Computed values

| formula | space group | functional | result | observed |
|---|---|---|---|---|
| chalcopyrite CuAlS2 | I-42d | a learned potential, quasi-harmonic to first order, on a structure that the potential relaxed and DFT didn't | mean linear thermal expansivity at 300 K calculated with a machine-learned force field (MLFF) 7.8 ×10⁻⁶ K⁻¹; mean linear thermal expansion coefficient from 300 to 1000 K predicted by a machine-learning potential 8.9 ×10⁻⁶ K⁻¹; Grüneisen γ (300 K, ML potential) 1.03; (∂P/∂T)_V at 300 K from a machine-learned interatomic potential 1.98 MPa/K; MLIP-predicted coefficient of thermal expansion αa at 300 K 10.4 ×10⁻⁶ K⁻¹; b-axis CTE at 300 K (ML potential) 10.4 ×10⁻⁶ K⁻¹ | - |
| Ba3In2O6 | I4/mmm | a learned potential, quasi-harmonic to first order, on a structure that the potential relaxed and DFT didn't | mean linear thermal expansivity at 300 K calculated with a machine-learned force field (MLFF) 11.1 ×10⁻⁶ K⁻¹; mean linear thermal expansion coefficient from 300 to 1000 K predicted by a machine-learning potential 12.1 ×10⁻⁶ K⁻¹; Grüneisen γ (300 K, ML potential) 1.65; (∂P/∂T)_V at 300 K from a machine-learned interatomic potential 3.46 MPa/K; MLIP-predicted coefficient of thermal expansion αa at 300 K 8.5 ×10⁻⁶ K⁻¹; b-axis CTE at 300 K (ML potential) 8.5 ×10⁻⁶ K⁻¹ | - |
| MgCN2 | R-3m | a learned potential, quasi-harmonic to first order, on a structure that the potential relaxed and DFT didn't | mean linear thermal expansivity at 300 K calculated with a machine-learned force field (MLFF) 10.7 ×10⁻⁶ K⁻¹; mean linear thermal expansion coefficient from 300 to 1000 K predicted by a machine-learning potential 12.5 ×10⁻⁶ K⁻¹; Grüneisen γ (300 K, ML potential) 1.23; (∂P/∂T)_V at 300 K from a machine-learned interatomic potential 3.01 MPa/K; MLIP-predicted coefficient of thermal expansion αa at 300 K 15.0 ×10⁻⁶ K⁻¹; b-axis CTE at 300 K (ML potential) 15.0 ×10⁻⁶ K⁻¹ | - |
| TlY(BO3)2 | R-3 | a learned potential, quasi-harmonic to first order, on a structure that the potential relaxed and DFT didn't | mean linear thermal expansivity at 300 K calculated with a machine-learned force field (MLFF) 3.1 ×10⁻⁶ K⁻¹; mean linear thermal expansion coefficient from 300 to 1000 K predicted by a machine-learning potential 4.2 ×10⁻⁶ K⁻¹; Grüneisen γ (300 K, ML potential) 0.59; (∂P/∂T)_V at 300 K from a machine-learned interatomic potential 1.37 MPa/K; MLIP-predicted coefficient of thermal expansion αa at 300 K -1.0 ×10⁻⁶ K⁻¹; b-axis CTE at 300 K (ML potential) -1.0 ×10⁻⁶ K⁻¹ | - |
| Fe13Ge2 | C2/m | a learned potential, quasi-harmonic to first order, on a structure that the potential relaxed and DFT didn't | mean linear thermal expansivity at 300 K calculated with a machine-learned force field (MLFF) 11.2 ×10⁻⁶ K⁻¹; mean linear thermal expansion coefficient from 300 to 1000 K predicted by a machine-learning potential 11.9 ×10⁻⁶ K⁻¹; Grüneisen γ (300 K, ML potential) 1.75; (∂P/∂T)_V at 300 K from a machine-learned interatomic potential 5.59 MPa/K | - |
| AlSb | F-43m | a learned potential, quasi-harmonic to first order, on a structure that the potential relaxed and DFT didn't | mean linear thermal expansivity at 300 K calculated with a machine-learned force field (MLFF) 4.3 ×10⁻⁶ K⁻¹; mean linear thermal expansion coefficient from 300 to 1000 K predicted by a machine-learning potential 4.9 ×10⁻⁶ K⁻¹; Grüneisen γ (300 K, ML potential) 0.58; (∂P/∂T)_V at 300 K from a machine-learned interatomic potential 0.75 MPa/K; MLIP-predicted coefficient of thermal expansion αa at 300 K 4.3 ×10⁻⁶ K⁻¹; b-axis CTE at 300 K (ML potential) 4.3 ×10⁻⁶ K⁻¹ | linear thermal expansion coefficient = 3.7 10⁻⁶/K (zincblende, 300 K), Grüneisen parameter = 0.6 (high-temperature value, thermal expansion), linear thermal expansion coefficient = 4.2 10⁻⁶/K (sphalerite, 300 K) |
| BaCu2O2 | I41/amd | a learned potential, quasi-harmonic to first order, on a structure that the potential relaxed and DFT didn't | mean linear thermal expansivity at 300 K calculated with a machine-learned force field (MLFF) 9.6 ×10⁻⁶ K⁻¹; Grüneisen γ (300 K, ML potential) 0.95; (∂P/∂T)_V at 300 K from a machine-learned interatomic potential 2.06 MPa/K; MLIP-predicted coefficient of thermal expansion αa at 300 K 19.8 ×10⁻⁶ K⁻¹; b-axis CTE at 300 K (ML potential) 19.8 ×10⁻⁶ K⁻¹; MLIP-predicted c-axis CTE at 300 K -10.8 ×10⁻⁶ K⁻¹ | - |
| Mg3Ga2Se6 | R3 | a learned potential, quasi-harmonic to first order, on a structure that the potential relaxed and DFT didn't | mean linear thermal expansivity at 300 K calculated with a machine-learned force field (MLFF) 7.7 ×10⁻⁶ K⁻¹; mean linear thermal expansion coefficient from 300 to 1000 K predicted by a machine-learning potential 8.4 ×10⁻⁶ K⁻¹; Grüneisen γ (300 K, ML potential) 0.59; (∂P/∂T)_V at 300 K from a machine-learned interatomic potential 0.87 MPa/K; MLIP-predicted coefficient of thermal expansion αa at 300 K 9.6 ×10⁻⁶ K⁻¹; b-axis CTE at 300 K (ML potential) 9.6 ×10⁻⁶ K⁻¹ | - |
| alpha-Pt2Si | - | a learned potential, quasi-harmonic to first order, on a structure that the potential relaxed and DFT didn't | mean linear thermal expansivity at 300 K calculated with a machine-learned force field (MLFF) 7.8 ×10⁻⁶ K⁻¹; mean linear thermal expansion coefficient from 300 to 1000 K predicted by a machine-learning potential 8.4 ×10⁻⁶ K⁻¹; Grüneisen γ (300 K, ML potential) 2.18; (∂P/∂T)_V at 300 K from a machine-learned interatomic potential 5.43 MPa/K; MLIP-predicted coefficient of thermal expansion αa at 300 K 3.5 ×10⁻⁶ K⁻¹; b-axis CTE at 300 K (ML potential) 3.5 ×10⁻⁶ K⁻¹ | - |
| V4AlC3 MAX phase | P63/mmc | a learned potential, quasi-harmonic to first order, on a structure that the potential relaxed and DFT didn't | mean linear thermal expansivity at 300 K calculated with a machine-learned force field (MLFF) 6.2 ×10⁻⁶ K⁻¹; mean linear thermal expansion coefficient from 300 to 1000 K predicted by a machine-learning potential 7.6 ×10⁻⁶ K⁻¹; Grüneisen γ (300 K, ML potential) 1.43; (∂P/∂T)_V at 300 K from a machine-learned interatomic potential 4.04 MPa/K; MLIP-predicted coefficient of thermal expansion αa at 300 K 6.3 ×10⁻⁶ K⁻¹; b-axis CTE at 300 K (ML potential) 6.3 ×10⁻⁶ K⁻¹ | - |